ωB97X-D3(BJ) gives gaseous Ni(CO)2(N2) (name: dicarbonyl(dinitrogen)nickel) a zero-point vibrational energy of 0.638 eV, a lowest harmonic vibrational frequency of 64 1/cm and a highest harmonic frequency ω_max of 2428 1/cm.

LAK on r2SCAN geometries gives an O atom (bonded to 3 Ga; 2.89 Å from the defect) at interstitial H (charge -1; as H on metal; nearest metals Ga at 1.7 Å, Ga at 1.8 Å, Ga at 2.6 Å, Ga at 3.2 Å and Ga at 3.4 Å) in a-Ga2O3 (remark: such values missed their lab check; a learned potential made the glass; usually not the lowest form at this charge) a C_Q(¹⁷O) of 4.95 MHz.